monoclinic ZrO2 (space group P21/c), Au on Zr's site, net spin 1 μB at charge -4 and 0 μB at charge -5
functional: HSE06
remark: it has rearranged away from the named sites; one charge is never the lowest (negative U); an unsure charge correction; such values missed their lab check
Franck–Condon shift d$_{FC}$ in charge state -4, from the geometry of charge state -5: 1.16 eV
Huang–Rhys S of the final charge state -4 after a vertical transition at the geometry of charge state -5: 53
effective phonon frequency ħΩ for charge state -4 in the -4/-5 configuration coordinate diagram: 18 meV
Franck–Condon shift d$_{FC}$ in charge state -5, from the geometry of charge state -4: 1.49 eV
Huang–Rhys S of the final charge state -5 after a vertical transition at the geometry of charge state -4: 55
effective phonon frequency ħΩ for charge state -5 in the -4/-5 configuration coordinate diagram: 24 meV

rutile SnO$_{2}$, Mo$_\text{Sn}$, net spin 1 μB at charge +1 and 2 μB at charge 0
functional: HISS
remark: such values missed their lab check
Franck–Condon shift d$_{FC}$ in charge state +1, from the geometry of charge state 0: 0.96 eV
Huang–Rhys S of the final charge state +1 after a vertical transition at the geometry of charge state 0: 14
effective phonon frequency ħΩ for charge state +1 in the +1/0 configuration coordinate diagram: 67 meV
Franck–Condon shift d$_{FC}$ in charge state 0, from the geometry of charge state +1: 0.94 eV
Huang–Rhys S of the final charge state 0 after a vertical transition at the geometry of charge state +1: 14
effective phonon frequency ħΩ for charge state 0 in the +1/0 configuration coordinate diagram: 64 meV

wurtzite AlN (space group P63mc), C on N's site next to a vacancy of Al, net spin 0 μB at charge 0 and 1 μB at charge -1, in a metastable form at charge 0
functional: HSE06
remark: one charge is never the lowest (negative U); the same atoms are lower as another defect; a lower electronic state was found; such values missed their lab check
Franck–Condon shift d$_{FC}$ in charge state 0, from the geometry of charge state -1: 0.45 eV
Huang–Rhys S of the final charge state 0 after a vertical transition at the geometry of charge state -1: 7.1
effective phonon frequency ħΩ for charge state 0 in the 0/-1 configuration coordinate diagram: 46 meV
Franck–Condon shift d$_{FC}$ in charge state -1, from the geometry of charge state 0: 0.47 eV
Huang–Rhys S of the final charge state -1 after a vertical transition at the geometry of charge state 0: 6.7
effective phonon frequency ħΩ for charge state -1 in the 0/-1 configuration coordinate diagram: 55 meV

alpha-quartz SiO2 (space group P3221), C on O's site next to interstitial Cu, net spin 1 μB at charge 0 and 0 μB at charge -1, in a metastable form at charge -1
functional: HISS
remark: such values missed their lab check
Franck–Condon shift d$_{FC}$ in charge state 0, from the geometry of charge state -1: 1.08 eV
Huang–Rhys S of the final charge state 0 after a vertical transition at the geometry of charge state -1: 22
effective phonon frequency ħΩ for charge state 0 in the 0/-1 configuration coordinate diagram: 38 meV
Franck–Condon shift d$_{FC}$ in charge state -1, from the geometry of charge state 0: 1.05 eV
Huang–Rhys S of the final charge state -1 after a vertical transition at the geometry of charge state 0: 22
effective phonon frequency ħΩ for charge state -1 in the 0/-1 configuration coordinate diagram: 37 meV

N2 O1 Si2 (space group #36), Ge$_\text{Si}$, net spin 1 μB at charge -1 and 0 μB at charge -2
functional: r²SCAN
remark: one charge is never the lowest (negative U); it has rearranged away from the named sites; the same atoms are lower as another defect; such values missed their lab check
Franck–Condon shift d$_{FC}$ in charge state -1, from the geometry of charge state -2: 2.19 eV
Franck–Condon shift d$_{FC}$ in charge state -2, from the geometry of charge state -1: 1.93 eV

monoclinic HfO2 (space group P21/c), Sn on Hf's site next to interstitial Li, net spin 0 μB at charge +1 and 1 μB at charge 0
functional: DD-r2SCAN
remark: one charge is never the lowest (negative U); from an extrapolated curve; such values missed their lab check
Franck–Condon shift d$_{FC}$ in charge state 0, from the geometry of charge state +1: 1.32 eV
Huang–Rhys S of the final charge state 0 after a vertical transition at the geometry of charge state +1: 30

HfSiO4 (space group I41/amd), B on Si's site, net spin 1 μB at charge 0 and 0 μB at charge -1
functional: DD-r2SCAN
remark: such values missed their lab check
Franck–Condon shift d$_{FC}$ in charge state 0, from the geometry of charge state -1: 1.34 eV
Huang–Rhys S of the final charge state 0 after a vertical transition at the geometry of charge state -1: 43
effective phonon frequency ħΩ for charge state 0 in the 0/-1 configuration coordinate diagram: 26 meV
Franck–Condon shift d$_{FC}$ in charge state -1, from the geometry of charge state 0: 2.05 eV
Huang–Rhys S of the final charge state -1 after a vertical transition at the geometry of charge state 0: 43
effective phonon frequency ħΩ for charge state -1 in the 0/-1 configuration coordinate diagram: 44 meV

3C-SiC (space group F-43m), Sc on Si's site, net spin 1 μB at charge 0 and 0 μB at charge -1
functional: HISS
remark: such values missed their lab check
Franck–Condon shift d$_{FC}$ in charge state 0, from the geometry of charge state -1: 0.52 eV
Huang–Rhys S of the final charge state 0 after a vertical transition at the geometry of charge state -1: 9.1
effective phonon frequency ħΩ for charge state 0 in the 0/-1 configuration coordinate diagram: 53 meV
Franck–Condon shift d$_{FC}$ in charge state -1, from the geometry of charge state 0: 0.57 eV
Huang–Rhys S of the final charge state -1 after a vertical transition at the geometry of charge state 0: 9.7
effective phonon frequency ħΩ for charge state -1 in the 0/-1 configuration coordinate diagram: 54 meV